According to r2SCAN+rVV10 with HSE06 band edges, Ge on a lattice site (Ge$_\text{P}$) in black P (No. 64) has an ε(-/0) − E$_{v}$ of 0.02 eV and an E$_{c}$ − ε(-/0) of 0.38 eV.